* CrW4V5 in P4/mmm: r2SCAN+rVV10 density of states within about 0.2 eV of the Fermi energy 0.846 states/eV per atom
* AlScGe in P4/nmm, (100) face, film 7.7 angstroms in thickness: DFT-LDA density of states within about 0.2 eV of the Fermi energy 0.642 states/eV per atom
* TiTaCo2 in P4/mmm: HSEsol density of states within about 0.2 eV of the Fermi energy 0.208 states/eV per atom, Fermi-surface average of v_F 6.103 10⁵ m/s
* Co2NiCu in R3m: DFT (r2SCAN) density of states within about 0.2 eV of the Fermi energy 0.786 states/eV per atom, Fermi-surface average of v_F 3.641 10⁵ m/s, electron spin polarization in an energy window around E_F -65.03 %, maximum site-projected spin moment 1.900 Bohr magnetons
* LaFeAl4 in Pmma, (001) surface, 6.9 Å film: DFT (r2SCAN) density of states within about 0.2 eV of the Fermi energy 0.498 states/eV per atom, electron spin polarization in an energy window around E_F -50.05 %, maximum site-projected spin moment 2.004 Bohr magnetons
* Bi2Pd5Sr, (001) slab, ca. 12 Å thick, in the ordered crystal's own setting, outermost Bi sites occupied by Sb: DFT (PBEsol) density of states within about 0.2 eV of the Fermi energy 0.750 states/eV per atom
* NiPt3Ta in C2/c, (001) face, film 8.9 angstroms in thickness: DFT (PBEsol) density of states within about 0.2 eV of the Fermi energy 1.025 states/eV per atom
* Zn5AuCa6 in Cmmm, (100) face, film 7.7 angstroms in thickness: hybrid DFT (HSE06) density of states within about 0.2 eV of the Fermi energy 0.641 states/eV per atom